Compound & System & Theory & Remark & Zr 3d5/2 binding-energy shift excluding final-state relaxation, relative to Zr coordinated to 4 Cl in gaseous ZrCl4 [eV] \\
\hline
amorphous Si3N4 with 4.3 NH2 and 4.3 NH per nm² & Zr atom (bonded to 4 Cl, and to 2 N of the surface) of intact adsorbed ZrCl4, coverage 0.86 per nm² & r2SCAN ΔSCF on r2SCAN+rVV10 geometries & not checked against measurements; one small patch, and a learned potential made the glass; the surface is metastable, as it has a lower form; less sure for a transition metal in a compound & -1.70 \\
clean MgO(100) slab & Zr atom (bonded to 4 Cl, and to O of the surface) of intact adsorbed ZrCl4, 0.71 nm⁻² coverage & r2SCAN ΔSCF on r2SCAN+rVV10 geometries & not checked against measurements; a bond of the surface opens; less sure for a transition metal in a compound & -1.38 \\